Simulation summary

| compound | space group | case | functional | remark | result |
|---|---|---|---|---|---|
| SnF₃ | Fm3̄m | conduction-band electrons | HSE06+SOC | - | S at carrier concentration 1e+18 cm⁻³ and T = 300 K -525 μV/K; S at carrier concentration 1e+19 cm⁻³ and T = 300 K -328 μV/K; S at carrier concentration 1e+20 cm⁻³ and T = 300 K -147 μV/K; S at carrier concentration 1e+21 cm⁻³ and T = 300 K -39 μV/K |
| La2ZrO5 | Pnma | holes | HSE06+SOC | - | S at carrier concentration 1e+18 cm⁻³ and T = 300 K 694 μV/K; S at carrier concentration 1e+19 cm⁻³ and T = 300 K 496 μV/K; S at carrier concentration 1e+20 cm⁻³ and T = 300 K 300 μV/K; S at carrier concentration 1e+21 cm⁻³ and T = 300 K 111 μV/K |
| BaY₂S₄ | Pnma | conduction-band electrons | HSE06+SOC | - | S at carrier concentration 1e+18 cm⁻³ and T = 300 K -422 μV/K; S at carrier concentration 1e+19 cm⁻³ and T = 300 K -230 μV/K; S at carrier concentration 1e+20 cm⁻³ and T = 300 K -81 μV/K |
| YInS₂ | R3m | hole transport | HSE06+SOC | - | S at carrier concentration 1e+18 cm⁻³ and T = 300 K 366 μV/K; S at carrier concentration 1e+19 cm⁻³ and T = 300 K 179 μV/K; S at carrier concentration 1e+20 cm⁻³ and T = 300 K 53 μV/K |
| Mo₃Al₈ | C2/m | hole transport | r2SCAN+SOC | The undoped crystal's own electrons and holes change the coefficient by 10 μV/K or more up to 10²⁰ per cm³ at 300 K, up to 10²¹ at 600 K and up to 10²¹ at 900 K, and the second set's often at heavier doping and lower temperature too. Those values, of which some even have their sign reversed, hang on the overlap, and on giving electrons and holes the same relaxation time. HSE06 gives these bands a gap of 0.18 eV | S at carrier concentration 1e+18 cm⁻³ and T = 300 K -22 μV/K; S at carrier concentration 1e+19 cm⁻³ and T = 300 K -16 μV/K; S at carrier concentration 1e+20 cm⁻³ and T = 300 K 32 μV/K; S at carrier concentration 1e+21 cm⁻³ and T = 300 K 63 μV/K |
| Ag₅PS₄Cl₂ | Amm2 | hole transport | r2SCAN+SOC | - | S at carrier concentration 1e+18 cm⁻³ and T = 300 K 647 μV/K; S at carrier concentration 1e+19 cm⁻³ and T = 300 K 449 μV/K; S at carrier concentration 1e+20 cm⁻³ and T = 300 K 253 μV/K; S at carrier concentration 1e+21 cm⁻³ and T = 300 K 82 μV/K |
| Sr2Al2GeO7 | P21 | electrons | r2SCAN+SOC | - | S at carrier concentration 1e+18 cm⁻³ and T = 300 K -390 μV/K; S at carrier concentration 1e+19 cm⁻³ and T = 300 K -200 μV/K; S at carrier concentration 1e+20 cm⁻³ and T = 300 K -62 μV/K |
| Sn₃S₄ | C2/m | hole transport | r2SCAN+SOC | The undoped crystal's own electrons and holes change the coefficient by 10 μV/K or more up to 10¹⁸ per cm³ at 600 K and up to 10¹⁹ at 900 K, and the second set's often at heavier doping and lower temperature too. Those values, of which some even have their sign reversed, hang on the gap, and on giving electrons and holes the same relaxation time. r2SCAN usually makes a gap too narrow. HSE06 gives these bands a gap of 0.73 eV | S at carrier concentration 1e+18 cm⁻³ and T = 300 K 404 μV/K; S at carrier concentration 1e+19 cm⁻³ and T = 300 K 215 μV/K; S at carrier concentration 1e+20 cm⁻³ and T = 300 K 83 μV/K; S at carrier concentration 1e+21 cm⁻³ and T = 300 K 49 μV/K |
| CaYCuTe2Se | Cmcm | holes | r2SCAN+SOC | The undoped crystal's own electrons and holes change the coefficient by 10 μV/K or more up to 10¹⁹ per cm³ at 900 K, and the second set's often at heavier doping and lower temperature too. Those values hang on the gap, and on giving electrons and holes the same relaxation time. r2SCAN usually makes a gap too narrow. HSE06 gives these bands a gap of 1.01 eV | S at carrier concentration 1e+18 cm⁻³ and T = 300 K 386 μV/K; S at carrier concentration 1e+19 cm⁻³ and T = 300 K 201 μV/K; S at carrier concentration 1e+20 cm⁻³ and T = 300 K 91 μV/K; S at carrier concentration 1e+21 cm⁻³ and T = 300 K 27 μV/K |
| InSbSe4 | P2/m | electrons | r2SCAN+SOC | The undoped crystal's own electrons and holes change the coefficient by 10 μV/K or more up to 10²⁰ per cm³ at 300 K, up to 10²⁰ at 600 K and up to 10²⁰ at 900 K, and the second set's often at heavier doping and lower temperature too. Those values, of which some even have their sign reversed, hang on the overlap, and on giving electrons and holes the same relaxation time. r2SCAN can close a real gap. HSE06 gives these bands a gap of 0.11 eV | S at carrier concentration 1e+18 cm⁻³ and T = 300 K 8 μV/K; S at carrier concentration 1e+19 cm⁻³ and T = 300 K 7 μV/K; S at carrier concentration 1e+20 cm⁻³ and T = 300 K -4 μV/K; S at carrier concentration 1e+21 cm⁻³ and T = 300 K -26 μV/K |
| Cu2In2SiS6 | Cc | electrons | HSE06+SOC | - | S at carrier concentration 1e+18 cm⁻³ and T = 300 K -315 μV/K; S at carrier concentration 1e+19 cm⁻³ and T = 300 K -138 μV/K; S at carrier concentration 1e+20 cm⁻³ and T = 300 K -38 μV/K |
| double perovskite Ba₂InTaO₆ | - | conduction-band electrons | HSE06+SOC | - | S at carrier concentration 1e+18 cm⁻³ and T = 300 K -752 μV/K; S at carrier concentration 1e+19 cm⁻³ and T = 300 K -554 μV/K; S at carrier concentration 1e+20 cm⁻³ and T = 300 K -359 μV/K; S at carrier concentration 1e+21 cm⁻³ and T = 300 K -180 μV/K |
| C₂H₃AgN₄ | C2/c | hole transport | HSE06+SOC | - | S at carrier concentration 1e+18 cm⁻³ and T = 300 K 724 μV/K; S at carrier concentration 1e+19 cm⁻³ and T = 300 K 525 μV/K; S at carrier concentration 1e+20 cm⁻³ and T = 300 K 327 μV/K; S at carrier concentration 1e+21 cm⁻³ and T = 300 K 127 μV/K |
| Y₆SeO₁₂ | R3̄ | hole transport | HSE06+SOC | - | S at carrier concentration 1e+18 cm⁻³ and T = 300 K 757 μV/K; S at carrier concentration 1e+19 cm⁻³ and T = 300 K 559 μV/K; S at carrier concentration 1e+20 cm⁻³ and T = 300 K 361 μV/K; S at carrier concentration 1e+21 cm⁻³ and T = 300 K 169 μV/K |
| Sr₂InF₇ | P2₁/c | hole transport | r2SCAN+SOC | The holes are so heavy that they may hop rather than move in bands, which the calculation assumes | S at carrier concentration 1e+18 cm⁻³ and T = 300 K 831 μV/K; S at carrier concentration 1e+19 cm⁻³ and T = 300 K 632 μV/K; S at carrier concentration 1e+20 cm⁻³ and T = 300 K 434 μV/K; S at carrier concentration 1e+21 cm⁻³ and T = 300 K 237 μV/K |
| KCuS | Pnma | hole transport | r2SCAN+SOC | - | S at carrier concentration 1e+18 cm⁻³ and T = 300 K 697 μV/K; S at carrier concentration 1e+19 cm⁻³ and T = 300 K 499 μV/K; S at carrier concentration 1e+20 cm⁻³ and T = 300 K 299 μV/K; S at carrier concentration 1e+21 cm⁻³ and T = 300 K 89 μV/K |
| CaTaO2N | Pmc21 | electrons | HSE06+SOC | - | S at carrier concentration 1e+18 cm⁻³ and T = 300 K -454 μV/K; S at carrier concentration 1e+19 cm⁻³ and T = 300 K -261 μV/K; S at carrier concentration 1e+20 cm⁻³ and T = 300 K -112 μV/K; S at carrier concentration 1e+21 cm⁻³ and T = 300 K -69 μV/K |
| SrHfF₆ | P2₁/c | hole transport | r2SCAN+SOC | The holes are so heavy that they may hop rather than move in bands, which the calculation assumes | S at carrier concentration 1e+18 cm⁻³ and T = 300 K 823 μV/K; S at carrier concentration 1e+19 cm⁻³ and T = 300 K 625 μV/K; S at carrier concentration 1e+20 cm⁻³ and T = 300 K 426 μV/K; S at carrier concentration 1e+21 cm⁻³ and T = 300 K 227 μV/K |
| tetragonal Rb2TeBr6 | I4/m | electrons | r2SCAN+SOC | - | S at carrier concentration 1e+18 cm⁻³ and T = 300 K -530 μV/K; S at carrier concentration 1e+19 cm⁻³ and T = 300 K -334 μV/K; S at carrier concentration 1e+20 cm⁻³ and T = 300 K -153 μV/K; S at carrier concentration 1e+21 cm⁻³ and T = 300 K -42 μV/K |
| RbVO₂(IO₃)₂ | P1̄ | conduction-band electrons | r2SCAN+SOC | The electrons are so heavy that they may hop rather than move in bands, which the calculation assumes | S at carrier concentration 1e+18 cm⁻³ and T = 300 K -708 μV/K; S at carrier concentration 1e+19 cm⁻³ and T = 300 K -510 μV/K; S at carrier concentration 1e+20 cm⁻³ and T = 300 K -311 μV/K; S at carrier concentration 1e+21 cm⁻³ and T = 300 K -115 μV/K |
| Sr₄Hf₃O₁₀ | I4/mmm | hole transport | r2SCAN+SOC | - | S at carrier concentration 1e+18 cm⁻³ and T = 300 K 648 μV/K; S at carrier concentration 1e+19 cm⁻³ and T = 300 K 452 μV/K; S at carrier concentration 1e+20 cm⁻³ and T = 300 K 267 μV/K; S at carrier concentration 1e+21 cm⁻³ and T = 300 K 141 μV/K |
| B20 OsSi | - | hole transport | HSE06+SOC | - | S at carrier concentration 1e+18 cm⁻³ and T = 300 K 562 μV/K; S at carrier concentration 1e+19 cm⁻³ and T = 300 K 365 μV/K; S at carrier concentration 1e+20 cm⁻³ and T = 300 K 179 μV/K; S at carrier concentration 1e+21 cm⁻³ and T = 300 K 56 μV/K |
| Ag₂InF₅ | Cmcm | hole transport | HSE06+SOC | - | S at carrier concentration 1e+18 cm⁻³ and T = 300 K 734 μV/K; S at carrier concentration 1e+19 cm⁻³ and T = 300 K 535 μV/K; S at carrier concentration 1e+20 cm⁻³ and T = 300 K 337 μV/K; S at carrier concentration 1e+21 cm⁻³ and T = 300 K 138 μV/K |
| Mg4CdS5 | P3m1 | holes | HSE06+SOC | - | S at carrier concentration 1e+18 cm⁻³ and T = 300 K 486 μV/K; S at carrier concentration 1e+19 cm⁻³ and T = 300 K 292 μV/K; S at carrier concentration 1e+20 cm⁻³ and T = 300 K 123 μV/K; S at carrier concentration 1e+21 cm⁻³ and T = 300 K 30 μV/K |
| RhSb2 | P21/c | holes | HSE06+SOC | - | S at carrier concentration 1e+18 cm⁻³ and T = 300 K 245 μV/K; S at carrier concentration 1e+19 cm⁻³ and T = 300 K 248 μV/K; S at carrier concentration 1e+20 cm⁻³ and T = 300 K 112 μV/K; S at carrier concentration 1e+21 cm⁻³ and T = 300 K 44 μV/K |
| Rb₄H₄Te₂O₁₀·10H₂O | P1̄ | conduction-band electrons | HSE06+SOC | - | S at carrier concentration 1e+18 cm⁻³ and T = 300 K -461 μV/K; S at carrier concentration 1e+19 cm⁻³ and T = 300 K -266 μV/K; S at carrier concentration 1e+20 cm⁻³ and T = 300 K -103 μV/K; S at carrier concentration 1e+21 cm⁻³ and T = 300 K -22 μV/K |
| ErS2 | P4/nmm | electrons | r2SCAN+SOC | The undoped crystal's own electrons and holes change the coefficient by 10 μV/K or more up to 10²¹ per cm³ at 300 K, up to 10²¹ at 600 K and up to 10²¹ at 900 K, and the second set's often at heavier doping and lower temperature too. Those values, of which some even have their sign reversed, hang on the overlap, and on giving electrons and holes the same relaxation time. r2SCAN can close a real gap | S at carrier concentration 1e+18 cm⁻³ and T = 300 K 1 μV/K; S at carrier concentration 1e+19 cm⁻³ and T = 300 K 1 μV/K; S at carrier concentration 1e+20 cm⁻³ and T = 300 K 0 μV/K; S at carrier concentration 1e+21 cm⁻³ and T = 300 K 1 μV/K |
| Sn₂TeSe₆ | C2/m | conduction-band electrons | HSE06+SOC | - | S at carrier concentration 1e+18 cm⁻³ and T = 300 K -466 μV/K; S at carrier concentration 1e+19 cm⁻³ and T = 300 K -274 μV/K; S at carrier concentration 1e+20 cm⁻³ and T = 300 K -116 μV/K; S at carrier concentration 1e+21 cm⁻³ and T = 300 K -30 μV/K |
| C₆H₆CdN₄O₄ | P1̄ | hole transport | HSE06+SOC | The holes are so heavy that they may hop rather than move in bands, which the calculation assumes | S at carrier concentration 1e+18 cm⁻³ and T = 300 K 691 μV/K; S at carrier concentration 1e+19 cm⁻³ and T = 300 K 492 μV/K; S at carrier concentration 1e+20 cm⁻³ and T = 300 K 294 μV/K; S at carrier concentration 1e+21 cm⁻³ and T = 300 K 93 μV/K |
| Ag₂CdSiTe₃S | Cm | conduction-band electrons | r2SCAN+SOC | The undoped crystal's own electrons and holes change the coefficient by 10 μV/K or more up to 10¹⁸ per cm³ at 900 K, and the second set's often at heavier doping and lower temperature too. Those values hang on the gap, and on giving electrons and holes the same relaxation time. r2SCAN usually makes a gap too narrow. HSE06 gives these bands a gap of 1.13 eV | S at carrier concentration 1e+18 cm⁻³ and T = 300 K -245 μV/K; S at carrier concentration 1e+19 cm⁻³ and T = 300 K -92 μV/K; S at carrier concentration 1e+20 cm⁻³ and T = 300 K -48 μV/K |
| AgCuAl₂Se₄ | I4̄2m | conduction-band electrons | HSE06+SOC | - | S at carrier concentration 1e+18 cm⁻³ and T = 300 K -268 μV/K; S at carrier concentration 1e+19 cm⁻³ and T = 300 K -102 μV/K; S at carrier concentration 1e+20 cm⁻³ and T = 300 K -27 μV/K |
| Sr₂InTaO₆ | I4/m | hole transport | r2SCAN+SOC | - | S at carrier concentration 1e+18 cm⁻³ and T = 300 K 774 μV/K; S at carrier concentration 1e+19 cm⁻³ and T = 300 K 576 μV/K; S at carrier concentration 1e+20 cm⁻³ and T = 300 K 378 μV/K; S at carrier concentration 1e+21 cm⁻³ and T = 300 K 186 μV/K |